We ran r2SCAN on r2SCAN+rVV10 geometries on the reaction As-As + H2O → As-OH + H-As of one molecule with one As-As bond in amorphous As2Se3 (at one 2.52 Å bond picked for a low transition state, with the attacked As bonded to 2 Se and 1 As, and the leaving As to 2 Se and 1 As at angles of 86° and 96° to the bond) (remark: the same calculation in r2SCAN+rVV10 missed its lab check on reaction energies; a learned potential made the glass; other bonds change too; includes a lasting rearrangement of the glass) and found that its ΔE_rxn (vs. free molecule + empty glass, negative = favourable) is 0.76 eV.
When interstitial H in a non-crystalline In-Ga-Zn mixed oxide (In:Ga:Zn = 2:1:1 by moles of metal) (171-atom sample no. 2) is calculated with r²SCAN (remark: a learned potential made the glass; not checked against measurements), the average relative energy across all O sites, with the most stable configuration found as zero, charge +1 is 0.77 eV and the standard deviation of the O-site energies, all sites, +1 charge state is 0.40 eV.
We ran transition-state theory on rev-vdW-DF2//r2SCAN+rVV10 on butanal adsorbed on Si(100)-(2×1), with one H on each dimer atom (1.18 nm² cell, gas at 10 Pa) (remark: not checked against measurements) and found that its log10 of the equilibrium site occupancy (fraction of sites) by the intact molecule at 250 °C, neglecting reactions is -9.7.
We ran HSE06 on N≡C3 in place of •Si≡C3 near the {0001} 4H-SiC–SiO2 interface (0.8 Å into the 4H-SiC from interface 1, the Si face, (0001), of 4H-SiC against SiO2) (remark: one site in one model; this method missed its lab check) and found that its isotropic N-14 hyperfine coupling constant of the atom with the largest spin density, charge state -1 is 63.3 MHz.
We ran r2SCAN + T-matrix and Boltzmann transport on Au_Si in beta-Si3N4 (charge -3, Au relaxed off the site, no free-carrier scattering, 1e20 defects/cm³, averaged over directions) (remark: this method missed its lab check on dopants that give free carriers; this method makes the pure crystal's conductivity far too high) and found that its κ_lat at 300 K with the defects modeled as pure mass disorder is 66.2 W/(m K).
We ran transition-state theory with Eckart tunneling on PBE0-D3(BJ)//ωB97X-D3(BJ) on the gas-phase reaction HfCl4 + Si(NH2)3 → HfCl3 + SiCl(NH2)3 (second reactant: a molecular model of a K centre, which is a threefold Si with an unpaired electron; surface modeled: silicon nitride) (remark: not checked against measurements; in ωB97M-V at 300 °C it's limited by collisions, so only an upper bound; the pair has a much lower bound form, so the molecule may stay on the site instead; another of the model's groups binds in the highest saddle, which may lie too low; overstated, as the saddle lies below the reactants; the pair may be trapped as a complex; strong spin-orbit coupling is left out) and found that its decadic logarithm of the reaction rate constant in cm³ per molecule per second at 100 °C in the high-pressure limit is -10.3, its decadic logarithm of the reaction rate constant in cm³ per molecule per second at 200 °C in the high-pressure limit is -10.1, its decadic logarithm of the reaction rate constant in cm³ per molecule per second at 300 °C in the high-pressure limit is -10.1 and its decadic logarithm of the reaction rate constant in cm³ per molecule per second at 400 °C in the high-pressure limit is -10.4.
We ran ωB97M-V/SMD//B3LYP-D4 with no outer waters on aqueous [NbO(H3SiO4)(OH)2(H2O)2] (distorted octahedral, singlet, ligand bound by 1 O, protonated at O ×3; ligand, in any protonation state: silicate) and found that its Nb-O(ligand) bond order (Wiberg) is 0.64, its Nb–O(oxo) Wiberg bond order is 1.83, its minimum Nb–OH Wiberg bond order is 0.78, its maximum Nb–OH Wiberg bond index is 0.85, its min. Nb–O(aqua) Wiberg bond order (WBO) is 0.17 and its WBI_max(Nb–OH₂) is 0.27.
When the EI fragmentation BF(OH2) + e⁻ → [H2O]⁺ + BF + 2e⁻ (gas phase) is calculated with CCSD(T)//ωB97X-D3(BJ) (remark: not checked against measurements; the neutral has a lower form), the thermochemical onset at 0 K is 12.57 eV.